DFT results

B2 NiAl (space group Pm-3m), beryllium replacing aluminum; RPBE (remark: not checked against measurements); relaxation volume: -5.6 Å³; slope of the formation energy with tensile biaxial strain in the (001) plane: 36 meV/%; slope of the formation energy with tensile strain under uniaxial stress along [100]: 11 meV/%